Computed values

When the W/o-Hf0.5Zr0.5O2/W stack in short circuit ((001)-oriented Pca2_1 film, (110)-oriented metal) (10 cation planes thick, ordered alloy, bcc W strained to fit the film, abrupt single-domain model, polarization counted from cubic fluorite) is calculated with RPBE on r²SCAN+rVV10 geometries (remark: not checked against measurements), the out-of-plane E-field in the film (negative if depolarizing) is 2.0 MV/cm.

When substitutional F on the Se site in a freestanding puckered SnSe monolayer is calculated with r²SCAN+rVV10 (remark: an unsure charge correction; such values missed their lab check), the charge-state transition level (-/2-) referenced to the VBM is 1.55 eV, the charge-state transition level (-/2-) under the CBM is -0.16 eV and the Fermi-level position of the -1/-2 charge-state transition, with the vacuum level as zero is -3.10 eV.

When the etch step (*Si)3Si(OH) + H2O(g) + H2O(g) → (*Si)2Si(OH)2 + *SiH + H2O(g) (H2O breaking the Si-Si back bond, with a second H2O as the proton's relay) on (111) face of silicon with all top-layer atoms singly terminated by OH (1.15 nm² cell) is calculated with r²SCAN+rVV10 (remark: the saddle covers only a later part of the step), the Δμz per cell (TS − initial surface, z pointing out of the surface) is 0.00 e Å.

When CoCp2 adsorbed on bare θ-TaN(0001), ending in Ta (coverage 1.12 per nm², intact) is calculated with r²SCAN+rVV10 (remark: partly dissociated, with a bond stretched by over 18%; the surface is metastable, as it has a lower form), the shortest adsorbate–surface Co–Ta distance is 2.50 Å, the shortest adsorbate–surface C–Ta distance is 2.10 Å, the shortest adsorbate–surface H–Ta distance is 2.27 Å, the largest Δd(Co-C) on adsorption is 2.392 Å, the largest change in C-C bond length on adsorption is 0.154 Å and the largest Δd(C-H) on adsorption is 0.037 Å.

When a complex of the Si vacancy and P replacing Si in 4H-SiC (in its lowest form at each charge) is calculated with HSE06 (remark: not checked against measurements), the charge-state transition level (-/2-) referenced to the VBM is 2.36 eV, the pressure coefficient of the (-1/-2) transition level relative to the valence band maximum is 7 meV/GPa and the shift per unit pressure of the (-1/-2) trap depth measured from the conduction band edge, EC − ET is -5 meV/GPa.

When Ga_As near the HfO2/GaAs(110) interface (5.2 Å into the GaAs from interface 1, the upper (110) face of GaAs against HfO2, at a site bonded to 4 Ga, Fermi level at the VBM of GaAs, against α-Ga and grey As) is calculated with HISS (remark: one site in one model; its depth differs with its charge; a hybrid's energy for a metal is a doubtful reference; not checked against measurements), the E^f (q = +2) is 2.59 eV.

We ran HSE06-D3(BJ)//r²SCAN+rVV10 with a ωB97M-V cluster correction on the etch step (*O)3SiF + CHF3(g) → (*O)2SiF2 + *OCHF2 (CHF3 breaking the Si-O back bond) on amorphous SiO2 with 4.1 × 10¹⁴ F atoms/cm² (at the Si that starts bonded to F at 1.56, O at 1.61, O at 1.62 and O at 1.64 Å, whose 1.64 Å bond breaks, 1.45 nm² cell) (remark: r2SCAN+rVV10 missed its lab check on barriers; a lower path may exist; one patch of a glass that a learned potential made; one site of one small amorphous model; the surface is metastable, as it has a lower form) and found that its barrier height ΔE‡ above the adsorbed pre-reaction complex is 3.04 eV, its transition-state energy relative to the separated reactants is 2.72 eV, its reverse barrier height is 4.00 eV and its ΔE‡_overall (maximum of Ej − Ei with state j after state i) is 3.04 eV.

We ran r2SCAN on an O atom (bonded to 2 Ga and 1 Zn at 1.83 to 1.95 Å) in amorphous InGaZnO_x (In/Ga/Zn molar ratio 1/3/6) (defect-free, quenched sample 5) (remark: such values missed their lab check; a learned potential made the glass) and found that its ¹⁷O quadrupole coupling constant (C_Q) is 5.12 MHz and its quadrupole asymmetry parameter η is 0.85.